First-principles data

formula & symmetry & case & functional & remark & result \\
\hline
bare Al(111) & - & O atom (bonded to O, and to Al of the surface; one of 2 alike) of intact adsorbed O3, coverage 0.91 per nm² & RPBE ΔSCF on r2SCAN+rVV10 geometries & not checked against measurements; at best metastable, as a reacted form is lower & ΔBE(O 1s) relative to O-bonded O in O$_3$ gas, after adding the adsorbate-free surface work function Φ -6.90 eV \\
clean (110)-oriented RuAl surface & - & O atom (in Cl2MoO2; bonded to Mo, and to Al of the surface) of reacted MoO2Cl2 (split into Cl2MoO (on Al and Ru) and O (on Al and Ru)), coverage 1.00 per nm² & r2SCAN ΔSCF on r2SCAN+rVV10 geometries & not checked against measurements; other products may be lower & ΔBE(O 1s) vs. O bonded to Mo in MoO$_2$Cl$_2$(g) (adsorbate-free surface work function Φ added) -3.46 eV; initial-state contribution to the O 1s core-level shift relative to O bonded to Mo in gas-phase MoO$_2$Cl$_2$, with the work function of the adsorbate-free surface added -0.52 eV; screening term in ΔE$_B$(O 1s) relative to Mo-bound O in MoO$_2$Cl$_2$(g), with the adsorbate-free work function φ added to the Fermi-referenced E$_B$ -2.94 eV \\
hexagonal lanthanum oxide & P-3m1 & oxygen vacancy defect, charge +2, on the O site with 4 La at 2.37 to 2.45 Å, atom: O with 6 La at 2.54 to 3.02 Å, 2.8 Å from the defect & PBEsol ΔSCF on r2SCAN geometries & such values missed their lab check & O 1s BE shift referenced to the same crystallographic site in the pristine host 0.29 eV; ΔE$_B$(O 1s) relative to the perfect-crystal O site average 0.03 eV \\
o-HfO$_2$(100) on a-SiO$_2$ & - & O atom (bonded to 1 Si at 1.66 Å and 2 Hf at 2.06 to 2.32 Å; 2.9 Å from the defect's centre; 0.2 Å into the amorphous SiO2 from the interface) at interstitial O (charge -2; 0.6 Å into the amorphous SiO2 from the interface) in a stack & PBEsol ΔSCF on HSE06 geometries & atoms' shifts narrowly missed their lab check; one small model of the interface; includes this model's interface dipole & core-level O 1s binding-energy shift (relative to the mean line inside the orthorhombic HfO2 without the defect) 0.65 eV; initial-state part of the O 1s shift (relative to the mean line inside the orthorhombic HfO2 without the defect) 0.05 eV; final-state term of ΔE$_B$(O 1s) relative to the mean E$_B$ inside defect-free orthorhombic HfO$_2$ 0.60 eV \\
amorphous SiO$_2$ on the (010) surface of β-Ga$_2$O$_3$ & - & O atom (bonded to 1 Si at 1.67 Å and 2 Ga at 1.88 to 1.99 Å; 0.4 Å into the amorphous SiO2 from the interface) in a stack & HSE06 ΔSCF & atoms' shifts narrowly missed their lab check; one small model of the interface; includes this model's interface dipole & O 1s core-level shift (CLS) referenced to the mean binding energy within the β-phase Ga$_2$O$_3$ 0.93 eV \\
bare Si(100) slab with p(2×2) dimer buckling & - & O atom (bonded to H and C) of intact adsorbed CF3COOH, coverage 0.85 per nm² & PBEsol ΔSCF on r2SCAN+rVV10 geometries & not checked against measurements; at best metastable, as a reacted form is lower & O 1s core-level shift (CLS) from the O with H and C as bonded neighbors in an isolated CF$_3$COOH molecule -3.32 eV \\
wurtzite ZnO & P63mc & F on O's site next to Sn on Zn's site, charge +1, atom: O with 3 Zn at 1.99 to 2.03 Å and 1 Sn at 2.09 Å, 2.1 Å from the defect & HSE06 ΔSCF on r2SCAN geometries & such values missed their lab check & ΔBE(O 1s) vs. defect-free bulk 0.62 eV \\
hydroxylated α-cristobalite SiO$_2$(101) (single silanols, 4.9 OH/nm²) & - & O atom (in C6H19GaHfN3O2; bonded to Ga and Hf) of the adsorbed product of the step Ga-O-H* + Hf(NMe2)4 → Ga-O-Hf(NMe2)3* + HNMe2 (earlier: GaMe3 binds at O-H and loses Me as CH4, then H2O replaces the grafted group's Me with OH, releasing CH4 (twice)), coverage 0.61 per nm² & HSE06 ΔSCF on r2SCAN+rVV10 geometries & not checked against measurements; the product may have lower forms & XPS chemical shift of O 1s vs. O bonded to 2 H in H$_2$O(g) -3.87 eV \\
hydroxylated monoclinic HfO$_2$(-111) surface (2.3 terminal OH/nm², 2.3 bridging OH/nm²) & - & O atom (bonded to H and P; donating an H bond to O; O-P 1.55 Å) of intact adsorbed BuPO3H2, coverage 0.76 per nm² & PBEsol ΔSCF on r2SCAN+rVV10 geometries & not checked against measurements; at best metastable, as a reacted form is lower & core-level O 1s binding-energy shift (relative to O bonded to H and P in gaseous BuPO3H2) -2.10 eV \\
bixbyite indium oxide & Ia-3 & zirconium-on-indium substitution, charge +1, on the In site with 6 O at 2.13 to 2.23 Å, atom: O with 1 Zr at 2.10 Å and 3 In at 2.19 to 2.30 Å, 2.1 Å from the defect & HSE06 ΔSCF on r2SCAN geometries & such values missed their lab check & ΔBE(O 1s) vs. defect-free bulk 0.60 eV \\
sandwich of non-crystalline Al$_2$O$_3$ between TaN(001) slabs (oxygen content raised by 4.8 atoms per nm²) & - & O atom (bonded to 1 Al at 1.73 Å and 1 Ta at 1.85 Å with an angle of 129°; 1.9 Å into the amorphous Al2O3 from the electrode's outer plane) in a stack & PBEsol ΔSCF on r2SCAN geometries & atoms' shifts narrowly missed their lab check; one small model of the interface; the stack has a lower, rebuilt form; the shift's zero is unsure by a few tenths of an eV & O 1s peak shift toward higher binding energy from the average position in a-Al$_2$O$_3$ at 3 to 5.5 Å from the metal surface -1.52 eV; O 1s ΔBE (initial state only, vs. the a-Al$_2$O$_3$ average taken 3–5.5 Å from the metal) -0.22 eV; O 1s binding-energy shift due to final-state effects (reference: average line in amorphous Al$_2$O$_3$, 3 to 5.5 Å from the metal) -1.30 eV \\
amorphous Si3N4 with 4.3 NH2 and 4.3 NH per nm² & - & O atom (bonded to C and Al; accepting 2 H bonds from N) of intact adsorbed AlMe2(OiPr), coverage 0.86 per nm² & HSE06 ΔSCF on r2SCAN+rVV10 geometries & not checked against measurements; one small patch, and a learned potential made the glass; the surface is metastable, as it has a lower form & O 1s binding energy shift relative to O bonded to C and Al in gas-phase AlMe2(OiPr) -2.09 eV \\
monoclinic zirconia & - & silver-on-zirconium substitution, charge -1, atom: O with 1 Ag at 1.96 Å and 2 Zr at 2.04 to 2.20 Å, 2.0 Å from the defect & PBEsol ΔSCF on r2SCAN geometries & such values missed their lab check & O 1s BE shift referenced to the same crystallographic site in the pristine host -0.14 eV; ΔE$_B$(O 1s) relative to the perfect-crystal O site average -0.36 eV \\
bare (001) surface of C54-TiSi$_2$ & - & O atom (bonded to 2 Si and Ti of the surface) of reacted O3 (split into 3 × O (on Si and Ti)), coverage 0.64 per nm² & PBEsol ΔSCF on r2SCAN+rVV10 geometries & not checked against measurements; the thin slab distorts; the surface is metastable, as it has a lower form; other products may be lower & ΔBE(O 1s) relative to O-bonded O in O$_3$ gas, after adding the adsorbate-free surface work function Φ -6.18 eV \\
4H-silicon carbide & P6$_3$mc & complex formed by a phosphorus-on-silicon substitution and an oxygen interstitial defect, 4H polytype, charge +1, on the Si site with 4 C at 1.88 to 1.89 Å and the C site with 4 Si at 1.88 to 1.90 Å, atom: O with 1 C at 1.40 Å and 2 Si at 1.61 to 2.01 Å, part of the defect & HSE06 ΔSCF on r2SCAN geometries & such values missed their lab check & ΔE$_B$(O 1s) relative to O_C (q = +2) -1.57 eV \\
amorphous InGaZnO4 (cooled at 270 K/ps) & - & O atom (neighbours Zn at 1.96 Å (which has 2 O), Zn at 1.97 Å (4 O), In at 2.16 Å (6 O), In at 2.23 Å (5 O); 3.18 Å from the defect) at interstitial H (charge -1; as H on metal; nearest metals Zn at 1.6 Å, Ga at 2.4 Å, Ga at 2.6 Å, Zn at 3.3 Å and Zn at 3.4 Å) & LAK ΔSCF on r2SCAN geometries & not checked against measurements; a learned potential made the glass; usually not the lowest form at this charge; includes a lasting rearrangement of the glass; without the cell's charged background, about 0.2 eV higher per unit of positive charge & O 1s BE shift vs. mean O BE of the defect-free film 0.13 eV \\
hydroxylated α-Al$_2$O$_3$(0001) termination with 15.3 μ-OH/nm² & - & O atom (in Cl3MoO; bonded to Mo) of the adsorbed product of the step O-H* + MoOCl4 → O-MoOCl3* + HCl, coverage 0.73 per nm² & HSE06 ΔSCF on r2SCAN+rVV10 geometries & not checked against measurements; the product may have lower forms; less sure, as electrons probably drifted into a level that the hole pulls down & chemical shift ΔE$_b$ of the oxygen 1s binding energy relative to oxygen bonded to molybdenum in MoOCl$_4$ vapour -4.04 eV \\
SiO$_2$/Si(111) & - & O atom (bonded to 2 Si at 1.63 to 1.66 Å with an angle of 140°; 3.9 Å from the defect's centre; 0.8 Å into the amorphous SiO2 from the interface) at a Si dangling bond (backed by three Si, a centre of the Pb family) (charge 0; spin moment 1 μB; 0.9 Å into the Si from the interface) in a stack & r2SCAN ΔSCF on HSE06 geometries & atoms' shifts narrowly missed their lab check; one small model of the interface; the mean of any spin-split line & O 1s chemical shift relative to the same atom in the absence of the defect -0.02 eV \\
beta-gallium oxide & C2/m & complex formed by a germanium-on-gallium substitution and an oxygen self-interstitial, charge +1, on the Ga site with 6 O at 1.94 to 2.08 Å and the O site with 3 Ga at 1.84 to 1.94 Å, atom: O with 1 O at 1.43 Å and 2 Ga at 1.87 to 1.93 Å, bonded to the defect's own O & HSE06 ΔSCF on r2SCAN geometries & such values missed their lab check & O 1s BE shift referenced to the same crystallographic site in the pristine host 2.63 eV; ΔE$_B$(O 1s) relative to the perfect-crystal O site average 2.40 eV \\
single-layer MoS$_2$ with an amorphous HfO$_2$ overlayer & - & O atom (bonded to 1 H at 0.98 Å and 2 Hf at 2.11 to 2.12 Å; bonded to the added H; 6.4 Å into the amorphous HfO2 from the interface) at interstitial H (charge +1; 5.9 Å into the amorphous HfO2 from the interface) in a stack & PBEsol ΔSCF on HSE06+D3(BJ) geometries & atoms' shifts narrowly missed their lab check; one small model of the interface & O 1s chemical shift relative to the same atom in the absence of the defect 1.97 eV; initial-state term of ΔE$_B$(O 1s) relative to the same atom in the defect-free model 1.24 eV; core-hole screening contribution to the O 1s shift with respect to the same atom in the absence of the defect 0.73 eV \\
HfO$_2$/N-incorporated SiO$_2$ on (001) silicon & - & O atom (bonded to 2 Hf at 1.94 to 1.97 Å with an angle of 148°; 1.5 Å into the amorphous HfO2 from the SiO2/HfO2 interface nearest the channel's upper face) in a stack & HSE06 ΔSCF & atoms' shifts narrowly missed their lab check; one small model of the interface; includes this model's interface dipole & shift in oxygen 1s binding energy from the average for atoms inside the amorphous SiO$_2$ layer atop the channel -2.02 eV \\
a-InGaZnO (In:Ga:Zn = 1:3:6) & - & O atom (neighbours Ga at 1.79 Å (which has 4 O), Zn at 1.89 Å (4 O), Zn at 1.97 Å (5 O)), defect-free, quenched sample 2 & HSE06 ΔSCF on r2SCAN geometries & not checked against measurements; a learned potential made the glass & O 1s BE shift vs. mean O BE of the defect-free film -0.11 eV \\
amorphous In-Ga mixed oxide with a molar In-to-Ga ratio of 1:5 & - & O atom (of those within 4 Å) whose 1s level changes most at an O vacancy holding one H (charge +1) & HSE06 ΔSCF on r2SCAN geometries & not checked against measurements; a learned potential made the glass; without the cell's charged background, about 0.2 eV higher per unit of positive charge; some sites include a lasting rearrangement of the glass & O 1s ⟨ΔE$_b$⟩ over 6 sites (zero at the mean O binding energy of the film without defects) 0.29 eV; E$_b$(O 1s, lowest of 6 sites) − E$_b$(O 1s, defect-free film mean) -0.50 eV; E$_b$(O 1s, highest of 6 sites) − E$_b$(O 1s, defect-free film mean) 0.65 eV \\
zinc-blende GaAs & F-43m & interstitial O, charge -2, atom: O with 4 Ga at 2.06 Å, part of the defect & r2SCAN ΔSCF & such values missed their lab check; one k-point can split like atoms by about 0.3 eV & ΔE$_B$(O 1s) relative to O_As (q = +1) -2.42 eV; O 1s BE shift due to initial-state effects, relative to the O-on-As defect at q = +1 -2.48 eV; O 1s XPS shift due to final-state effects (referenced to oxygen substituting for arsenic in the +1 charge state) 0.06 eV \\